dissociation of adsorbed N(CH3)2 into adsorbed CH3NCH2 and H on the C-covered, Si-terminated Mo3Si(110) surface (8.9 C nm⁻²), supercell area of 1.35 nm²
functional: harmonic transition-state theory on r²SCAN+rVV10//rev-vdW-DF2
remark: the same calculation in rev-vdW-DF2 missed its lab check on clean surfaces' barriers; the surface itself rearranges; the barrier may be too high, as the path starts above the reactants' lowest state; the layer rearranges into a higher form than its reference, and a lower one may exist; may include a further rebuilding of the surface
log10 of the forward rate coefficient in s⁻¹ at 200 °C: -1.3
log10 of the forward rate coefficient in s⁻¹ at 300 °C: 1.1
log10 of the forward rate coefficient in s⁻¹ at 400 °C: 2.8
log10 of the reverse reaction rate per site in s⁻¹ at unit coverages and 300 °C: 5.6

gas-phase proton-transfer reaction WH2(CH3)4 + H2 → WH3(CH3)3 + CH4
functional: ωB97X-D3(BJ)
d(W–H) of the new bond in the first product: 1.67 Å
MBO(W–H) for the new bond in the first product: 0.93
Hirshfeld charge of W in the first product: 0.49 e
newly formed H–C bond distance in product 2: 1.10 Å
MBO(H–C) for the new bond in the second product: 1.00

ordered Mg0.125Zn0.875Se (F-43m), Sn at the Se position, ordered alloy, 16e Wyckoff site, 4-fold Zn coordination, average bond length 2.47 Å
functional: hybrid DFT (HSE06)
remark: a further charge may be stable; a charge may not be stable
lowest stable charge state: -2 e

atomic N on the Si-terminated MnP-type RhSi(011) surface, axes b < a < c, the most weakly bound atom of an adsorbed layer of 10.1 N atoms/nm² (8 per cell), with the others left on the surface, most stable site
functional: rev-vdW-DF2
remark: metastable, as a structure with a displaced host atom lies over 1 eV lower
magnitude of the largest host-atom displacement from all N in the simulation cell: 1.14 Å
elastic energy stored in the cell's host lattice by all its nitrogen atoms: 6.34 eV

Al8SbAs7 (F-43m), Pb on Al's site, an ordered alloy, on the 16e site with 4 As neighbours at a mean 2.48 Å
functional: DFT (r2SCAN)
number of unpaired spins in charge state +1: 0.0
number of unpaired spins in charge state 0: 1
number of unpaired spins in charge state -1: 0.0
Pb site-projected magnetic moment inside the PAW augmentation sphere, defect charge 0: 0.10 μ_B

ZnO (P63mc), interstitial Na at the threading mixed (a+c) dislocation, Burgers vector 1/3⟨11-23⟩, line along [0001], glide plane (1-100), lowest core structure found, one defect per 10.4 Å of line
functional: dielectric-dependent r²SCAN hybrid on r²SCAN geometries
remark: the same calculation in r2SCAN missed its lab check in Si; may not be converged with the cell's size
dislocation binding energy of the defect with charge +1, positive if attractive: 1.50 eV

wurtzite AlN (P63mc), Tc on Al's site, charge +1, spin 1/2, about Cs symmetry, nucleus: Al with 4 N at 1.89 to 1.91 Å, 3.22 Å from the atom with the most spin
functional: DD-PBE0 on HSE06 geometries
remark: the isotropic part lacks core polarization
²⁷Al isotropic hyperfine coupling constant: 11.2 MHz
²⁷Al anisotropic hyperfine constant b (A∥ = a + 2b): 1.71 MHz

aqueous cleavage of the Si-Si bond of Si(OH)2-Si on an edge of a ten-atom silicon cage capped with H, as on a (100) face (a cluster model of silicon), by OH⁻ with N(CH3)4⁺, associative mechanism, 3 additional explicit waters, preformed etchant complex at 1 mol/L
functional: LC-ωPBE-D3(BJ)/SMD//B3LYP-D4
remark: this method missed its lab check
reactant-complex free energy at 25 °C, referenced to the free reactants: -18.8 kJ/mol
G(TS1) − G(separated reactants) for Si–O formation at 25 °C: 38.8 kJ/mol
Gibbs free energy of the first intermediate (adduct) relative to the separated reactants at 25 °C: 7.7 kJ/mol
relative Gibbs energy ΔG of INT2 (bond cleaved, incoming group bound to the central atom, 25 °C, separated reactants as zero): -21.0 kJ/mol
relative Gibbs energy of the third transition state (hydrogen transfer, 25 °C, separated reactants = 0): -16.6 kJ/mol
relative free energy of the product complex (PC) at 25 °C, with the sum of the isolated reactants set to zero: -89.8 kJ/mol